Calculations on an O atom (bonded to 3 Zn; 3.28 Å from the defect) at interstitial H (charge +1; as a hydroxyl; nearest metals Zn at 2.4 Å, Zn at 2.5 Å, Zn at 2.5 Å, Ga at 3.0 Å and Zn at 3.0 Å) in amorphous Ga-Zn oxide (Ga:Zn = 1:1) with LAK on r2SCAN geometries (remark: such values missed their lab check; a learned potential made the glass) yield a quadrupole coupling C_Q of ¹⁷O of 5.10 MHz.
Calculations on an O atom (bonded to 2 In and 1 Ga; 2.37 Å from the defect) at an O vacancy holding two H (charge +2; as one H on metal and a hydroxyl; the missing O was bonded to 2 In and 1 Ga; nearest metals Ga at 1.9 Å, In at 2.3 Å, In at 2.4 Å, In at 3.4 Å and Ga at 3.5 Å) in amorphous In-Ga-O with In:Ga = 1:2 with LAK on r2SCAN geometries (remark: such values missed their lab check; a learned potential made the glass; includes a lasting rearrangement of the glass) yield a quadrupole coupling C_Q of ¹⁷O of 4.79 MHz.
Calculations on an O atom (bonded to 2 Ga and 1 Zn at 1.84 to 2.14 Å) in amorphous In-Ga-Zn-O (In:Ga:Zn = 2:3:1) (no defects, quench #4) with r²SCAN (remark: such values missed their lab check; a learned potential made the glass) yield a quadrupole coupling C_Q of ¹⁷O of 3.77 MHz and a field-gradient asymmetry η of 0.66.
With HSE06 on r2SCAN geometries, we obtain for an O atom (bonded to 3 Ga; 3.17 Å from the defect) at an O vacancy (charge +2; the missing O was bonded to 2 Ga and 1 Zn; nearest metals Ga at 2.0 Å, Ga at 2.4 Å, Zn at 2.9 Å, Ga at 3.0 Å and Zn at 3.7 Å) in amorphous Ga-Zn-O with Ga:Zn = 2:1 (remark: such values missed their lab check; a learned potential made the glass; includes a lasting rearrangement of the glass) a quadrupole coupling C_Q of ¹⁷O of 5.17 MHz.
Calculations on an O atom (bonded to 2 In and 1 Ga; 3.02 Å from the defect) at an O vacancy (charge +2; the missing O was bonded to 3 In; nearest metals In at 2.3 Å, In at 2.6 Å, Ga at 2.9 Å, In at 3.3 Å and Ga at 3.4 Å) in amorphous In-Ga-O with In:Ga = 2:1 with HSE06 on r2SCAN geometries (remark: such values missed their lab check; a learned potential made the glass) yield a quadrupole coupling C_Q of ¹⁷O of 4.62 MHz.
Calculations on an O atom (bonded to 1 Ga and 3 Zn; 3.94 Å from the defect) at an O vacancy holding one H (charge +1; as H on metal; the missing O was bonded to 1 Ga and 3 Zn; nearest metals Ga at 1.8 Å, Zn at 2.3 Å, Zn at 2.4 Å, Zn at 2.5 Å and Zn at 3.6 Å) in amorphous Ga-Zn-O with Ga:Zn = 1:2 with LAK on r2SCAN geometries (remark: such values missed their lab check; a learned potential made the glass) yield a quadrupole coupling C_Q of ¹⁷O of -2.53 MHz.
Calculations on an O atom (neighbours Zn at 1.94 Å (which has 4 O), Zn at 1.95 Å (4 O), In at 2.01 Å (5 O); 2.44 Å from the defect) at an O vacancy holding two H (charge 0; as two H on metals; the missing O was bonded to 1 In and 2 Zn; nearest metals Zn at 2.0 Å, In at 2.1 Å, Zn at 2.3 Å, In at 3.4 Å and In at 3.4 Å) in amorphous In-Zn-O with In:Zn = 2:1 with LAK on r2SCAN geometries (remark: such values missed their lab check; a learned potential made the glass) yield a quadrupole coupling C_Q of ¹⁷O of 4.95 MHz and a field-gradient asymmetry η of 0.53.
With HSE06 on r2SCAN geometries, we obtain for an O atom (bonded to 3 Ga at 1.84 to 1.95 Å) in amorphous In-Ga-O with In:Ga = 1:5 (no defects, quench #8) (remark: such values missed their lab check; a learned potential made the glass) a quadrupole coupling C_Q of ¹⁷O of 5.89 MHz.
With LAK on r2SCAN geometries, we obtain for an O atom (bonded to 4 In; 2.99 Å from the defect) at interstitial H (charge -1; as H on metal; nearest metals In at 1.9 Å, In at 2.0 Å, In at 2.9 Å, Zn at 3.1 Å and Zn at 3.4 Å) in amorphous In-Zn oxide (In:Zn = 5:1) (remark: such values missed their lab check; a learned potential made the glass; usually not the lowest form at this charge) a quadrupole coupling C_Q of ¹⁷O of -2.09 MHz.
Calculations on an O atom (bonded to 3 Ga; 2.89 Å from the defect) at interstitial H (charge +1; as a hydroxyl; nearest metals Ga at 2.4 Å, Ga at 2.4 Å, Ga at 2.8 Å, Zn at 2.9 Å and Ga at 3.0 Å) in amorphous Ga-Zn oxide (Ga:Zn = 5:1) with LAK on r2SCAN geometries (remark: such values missed their lab check; a learned potential made the glass) yield a quadrupole coupling C_Q of ¹⁷O of 5.79 MHz.
With r²SCAN, we obtain for an O atom (bonded to 2 In and 2 Ga at 1.87 to 2.33 Å) in amorphous In-Ga-Zn-O (In:Ga:Zn = 1:4:1) (no defects, quench #5) (remark: such values missed their lab check; a learned potential made the glass) a quadrupole coupling C_Q of ¹⁷O of -2.76 MHz and a field-gradient asymmetry η of 0.60.
Calculations on an O atom (bonded to 2 In, 1 Ga and 1 Zn; 3.93 Å from the defect) at interstitial H (charge -1; as a hydroxyl; nearest metals Ga at 2.4 Å, Ga at 2.5 Å, In at 2.6 Å, In at 2.9 Å and Ga at 3.3 Å) in amorphous In-Ga-Zn-O (In:Ga:Zn = 3:2:1) with HSE06 on r2SCAN geometries (remark: such values missed their lab check; a learned potential made the glass; metals trap two of the electrons, and in HSE06 such forms are almost never as stable as charge +1) yield a quadrupole coupling C_Q of ¹⁷O of 3.22 MHz.
With HSE06 on r2SCAN geometries, we obtain for an O atom (bonded to 3 In and 1 Zn; 3.57 Å from the defect) at interstitial H (charge +1; as a hydroxyl; nearest metals Zn at 2.5 Å, Zn at 2.5 Å, In at 2.7 Å, In at 3.0 Å and In at 3.0 Å) in amorphous In-Zn oxide (In:Zn = 1:1) (remark: such values missed their lab check; a learned potential made the glass) a quadrupole coupling C_Q of ¹⁷O of 3.12 MHz.